First-principles data

| compound | symmetry | system | theory | remark | result |
|---|---|---|---|---|---|
| Pd2AlGa | P4/mmm, no. 123 | - | r2SCAN meta-GGA | - | density of states within about 0.4 eV of the Fermi energy 0.298 states/eV per atom; frequency of the highest optical mode at Γ in the computed cell 264.9 1/cm |
| Al3GaP2AsSb | Pmm2, no. 25 | - | PBEsol+D3(BJ)-ATM+SOC | - | frequency of the highest optical mode at Γ in the computed cell 418.9 1/cm; formation energy referenced to the Pmm2 phases of Ga4P2AsSb and Al4P2AsSb 11.25 meV/atom |
| HfAl2Mn3 | P4/mmm, no. 123 | +3.6% [100]/[001] shear strain | DFT (PBEsol) | - | frequency of the lowest Γ-point optical mode (negative values denote imaginary frequencies) 119.4 1/cm |
| Na2PbSnCl6 | R3, no. 146 | - | HSE06 hybrid DFT | - | V/N 29.7 Å³ per atom |
| BaSnF6 | Cmme, no. 67 | - | HSE06+BSE | - | exciton binding energy (lowest direct state) 1.749 eV; energy of the first bright exciton 5.266 eV; RI at 589 nm (incl. excitons) 1.608 |
| Al3In3P4As2 | P3m1, no. 156 | - | r2SCAN meta-GGA | - | polycrystalline shear wave velocity 3.124 km s⁻¹; Debye temperature derived from elastic moduli 359.9 K |
| MoNi3 | P6_3/mmc, no. 194 | - | DFT-LDA | doubtful: it includes the strain energy of another functional's geometry | ΔE (vs. I4/mmm phase) 35.94 meV/atom |
| SrInFeF6 | P3m1, no. 156 | - | r2SCAN+rVV10 | - | net magnetization 0.56 Bohr magnetons per atom |
| Mo4GaGe | P4/mmm, no. 123 | - | DFT (PBEsol) | - | in-plane ρ_0 × λ (⊥ c) 9.998 10⁻¹⁶ Ω m²; c-axis resistivity scaling figure of merit (ρ_0λ) 10.47 10⁻¹⁶ Ω m²; Hill-averaged Poisson ratio 0.328; aggregate compressional wave velocity V_P 5.894 km s⁻¹; polycrystalline shear wave velocity 2.979 km s⁻¹; Debye temperature derived from elastic moduli 403.9 K |
| ZnS | P3m1, no. 156 | (11-20) in-plane biaxial strain of -1% | r2SCAN meta-GGA | - | ε_⊥ (normal to the (11-20) plane) 0.810 % |
| Mo2WTiSi4 | Pmm2, no. 25 | - | r2SCAN meta-GGA | - | V/N 14.8 Å³ per atom |
| SrCO3 | R3m | +1% uniaxial strain along [1-100] | HSE06 hybrid DFT | - | frequency of the lowest Γ-point optical mode (negative values denote imaginary frequencies) 86.00 1/cm |
| ZrSiO4 | I4_1/amd, no. 141 | (110) in-plane biaxial strain of -1% | rigid-ion Morse (force field) | - | E_strain 2.483 meV/atom; avg. in-plane stress (+ = tension) -3.689 GPa |
| Pd4ZnCuAl2 | Cmmm, no. 65 | - | HSEsol | - | calculated VBM–CBM gap 0.00 eV |
| MgS2 | Pa-3, no. 205 | - | HSE06 hybrid DFT | - | calculated VBM–CBM gap 3.56 eV |
| AlB3N3As | R3m, no. 160 | - | r2SCAN meta-GGA | - | length of lattice vector a 2.900 Å; c lattice constant 29.35 Å; D_calc 4.109 g/cm³; average nearest-neighbor distance 1.608 Å |
| RbKAuSb | P2_1/m, no. 11 | in the RbKAuAs lattice | rev-vdW-DF2 | - | calculated direct gap E_g,dir 0.963 eV |
| W3Zn2CdIn6 | Fmmm | on the lattice of W3Zn2CdAl6 | HSE06 hybrid DFT | - | density of states within about 0.4 eV of the Fermi energy 0.082 states/eV per atom |
| Ni3SnN | Pm-3m, no. 221 | - | DFT (PBEsol) | - | density of states within about 0.4 eV of the Fermi energy 0.617 states/eV per atom; frequency of the highest optical mode at Γ in the computed cell 536.7 1/cm |
| K3Br2Cl | Cmcm, no. 63 | - | DD-r2SCANH | - | calculated direct gap E_g,dir 7.859 eV |
| Pb2Sn2HgS5 | Cm, no. 8 | (010) plane strained biaxially by +1.5%, remaining dimensions unchanged | HSE06 hybrid DFT | - | calculated direct gap E_g,dir 1.123 eV; E_strain 3.486 meV/atom; avg. in-plane stress (+ = tension) 1.365 GPa |
| monoclinic BaBiO3 | C2/m, no. 12 | (001) plane strained biaxially by +2%, remaining dimensions unchanged | DFT (PBEsol) | - | E_strain 9.897 meV/atom; avg. in-plane stress (+ = tension) 4.635 GPa; density of states within about 0.2 eV of the Fermi energy 0.066 states/eV per atom |
| MnAg2AuS4 | I-42m, no. 121 | - | LDA+SOC | - | density of states within about 0.2 eV of the Fermi energy 0.483 states/eV per atom; maximum local spin moment 2.256 μ_B; largest single-atom μ_orb (magnitude) 0.055 μ_B |
| Ba2NH | P-3m1, no. 164 | - | evGW0@PBEsol | - | calculated VBM–CBM gap 2.49 eV |